With Boltzmann equation in r2SCAN, we obtain for BaPdF$_4$ (I4/mcm) (temperature: 300) a κ$_l$,avg at T = 300 K (r²SCAN) of 2.64 W m-1 K-1.
With Boltzmann equation in PET-MAD, on a structure that the potential relaxed and DFT didn't, with K's mass set to 85.5, we obtain for KGaO$_2$ (potassium metagallate) (Pna2$_1$) (temperature: 300, mass of: K, mass: 85.5) an average κ$_L$ at 300 K (MLIP, BTE, one element's mass modified) of 1.24 W m-1 K-1, a phonon thermal conductivity κ$_{ph}$ in the best heat-conducting direction at 300 K with the mass of one atomic species altered (Boltzmann transport, machine learning interatomic potential) of 1.51 W m-1 K-1, a lowest directional κ$_L$ at 300 K from the phonon Boltzmann transport equation using a machine-learning interatomic potential, with one element's mass modified of 0.96 W m-1 K-1, a MLIP-BTE phonon thermal conductivity anisotropy factor (highest/lowest direction) at 300 K with one element's atomic mass modified of 1.57, an average isotopically pure lattice thermal conductivity at 300 K (BTE, machine-learning potential, atomic mass of one element changed) of 1.25 W m-1 K-1 and a MLIP-BTE average phonon linewidth normalized by frequency at 300 K with mass substitution on one element of 7.8 %.
Calculations on Ba$_2$PdHg (Amm2) with PBEsol yield a logarithmically averaged phonon energy ħω_log of 5.7 meV, a λ$_L$ (clean limit) of 74 nm, a clean-limit coherence length of 1238 nm and a λ$_{ep}$⟨(ħω)²⟩ of 24 meV².
With an independent-particle absorption spectrum (r2SCAN+rVV10, shifted to HSE06's gap), we obtain for Na$_2$Te$_2$ (disodium ditelluride) (Pbam) a Δn(589 nm) of 4.368, a RI at 589 nm of 4.68 and a calculated optical absorption edge minus bandgap of 1.06 eV.
With r²SCAN, we obtain for BaCd$_2$P$_2$ (P$\bar{3}$m1) a maximum eigenvalue of the hole effective-mass tensor of 0.70 m_0, a splitting between the top two valence bands at the VBM of 0.00 eV, a closest approach in energy of the next band to the lowest conduction band in the vicinity of the CBM of 0.02 eV, a closest approach in energy of the top valence band to the next lower band around the VBM of 0.00 eV, an energy of the lowest opposite-spin conduction state above the conduction band minimum of 0.00 eV and an absolute VBM offset between spin channels of 0.00 eV.
With r²SCAN, we obtain for Th2ScGa6 (P6/mmm) a V/N of 21 Å³/atom.
Calculations on TiGe$_2$OF$_6$ (C2) with rev-vdW-DF2 yield a V/N of 16 Å³/atom.
Calculations on chalcopyrite In$_{0.5}$Al$_{0.5}$As with r2SCAN+rVV10 yield a frequency of the softest optical mode at the Brillouin-zone center of 66 cm⁻¹ and a frequency of the highest optical mode at the Γ point (LO–TO splitting included) of 376 cm⁻¹.